When monoclinic Sr2PdHfO6 [P21/c] is calculated with r2SCAN, the averaged Sr self-IFC is 103 N/m, the averaged Pd self-IFC is 600 N/m, the averaged Hf self-IFC is 375 N/m and the averaged O self-IFC is 195 N/m. When tetragonal Pr2BiO2 [I4/mmm] is calculated with r2SCAN, the mean atomic volume is 23.1 Å3/atom.